Crystal  Symmetry  Case  Functional  Remark  Result
zinc-blende gallium phosphide  #216  P-site vacancy (V_P), charge -3, atom: Ga with 3 P at 2.42 to 2.57 Å and 2 Ga at 2.84 Å, 1.8 Å from the defect  r2SCAN  metastable, as the same atoms form a lower defect; the vacancy's electrons may be shared out unevenly  Bader charge of Ga (ground state) 0.46 e; change in the Bader charge of Ga (from the perfect crystal) -0.34 e
zinc-blende gallium arsenide  #216  Zn–Ga defect pair (Zn_Ga–Ga_As), charge -1, atom: Ga with 3 Ga at 2.38 Å and 1 Zn at 3.07 Å, part of the defect  r2SCAN  -  Bader charge of Ga (ground state) 0.05 e; change in the Bader charge of Ga (from the perfect crystal) -0.62 e
α-gallium nitride  -  Ge–Be defect pair (Ge_Ga–Be_Ga), in the q = 0 charge state  r2SCAN  -  Bader charge of Ga (mean over 2 atoms 3.5 Å from the defect's centre) 1.61 e; Bader charge of Ga (one atom 3.9 Å from the defect's centre) 1.61 e; Bader charge of Ga (mean over 2 atoms 4.5 Å from the defect's centre) 1.60 e; Bader charge of N (one atom 4.6 Å from the defect's centre) -1.61 e; Bader charge of Ga (one atom 4.6 Å from the defect's centre) 1.61 e
clean β-Ga₂O₃(010) slab  -  surface Ga atom (bonded to 3 O, and to F of the adsorbate; 0.1 Å below the adsorbate-free surface's top heavy atom; one of 3 alike) beside reacted NF3 (split into NO (with O from the slab, with no bond to the surface) and 3 × F (on Ga)), areal coverage of 0.73 per square nanometer  r2SCAN on r2SCAN+rVV10 geometries  the surface is metastable, as it has a lower form; other products may be lower  Bader charge of Ga (ground state) 1.91 e; Bader charge of Ga (with the core hole, counting its charge) 2.30 e; range of the initial-state Ga 2p3/2 shifts over the like atoms (highest less lowest) 0.10 eV